Compound	Symmetry	System	Method	Remark	Result
NbAs	I41md	+2% biaxial strain in the (110) plane	CHGNet 0.3.0 (machine-learned potential)	-	lowest optical phonon frequency at Γ (imaginary shown as negative) 79.17 cm^-1
tetragonal Zr$_{2}$CuGe	P4/mmm	keeping the Ti$_{2}$CuGe lattice	DFT (PBEsol)	doubtful	⟨v$_{F}$⟩ 3.611 10⁵ m/s
trigonal TaSnSSe$_{3}$	P3m1	sheared by +4.5% between the [11$\bar{2}$0] and [1$\bar{1}$00] axes	r²SCAN+D3(BJ)	without LO-TO splitting	ω$_{max}$(Γ) 328 cm^-1
orthorhombic Co$_{4}$GaSn$_{3}$	Pmmm	-	r2SCAN meta-GGA	-	magnetic moment per atom 0.43 μ_B/atom
monoclinic Ca$_{5}$B$_{3}$O$_{9}$F	Cm	+1.5% [010] uniaxial strain	r2SCAN meta-GGA	-	longest F bond length in the first coordination shell 2.462 Å; average transverse strain -0.387 %
NaScMnCl6	P312	-	DFT (PBEsol)	doubtful	conduction-band effective mass 2.41 mₑ
tetragonal Cs$_{2}$PbBr$_{2}$ClI	I4mm	-	PET-OMAD-S (machine-learned potential)	-	highest Gamma-point phonon wavenumber of the calculated cell 177.4 cm^-1
trigonal Ba$_{2}$Au	P$\bar{3}$m1	-	r2SCAN meta-GGA	-	a 4.767 Å; c-axis length 7.694 Å; ρ 5.172 g/cm^3; average nearest-neighbor distance 3.270 Å
tetragonal PtZn$_{2}$In	I$\bar{4}$m2	-	r2SCAN meta-GGA	-	bulk resistivity × MFP, basal plane 13.40 10⁻¹⁶ Ω m²; ρ × λ parallel to the c axis 21.67 10⁻¹⁶ Ω m²
orthorhombic In$_{5}$P$_{3}$Sb$_{2}$	Imm2	-	PET-OMAD-S (machine-learned potential)	-	incompressibility 53 GPa
rhombohedral Mg$_{2}$SnGeSe$_{6}$	R3	-	DFT (PBEsol)	-	V/N 23.2 Å³ per atom
Li3SbO4	P-43n	-	TM	-	formation energy -1.79 eV atom⁻¹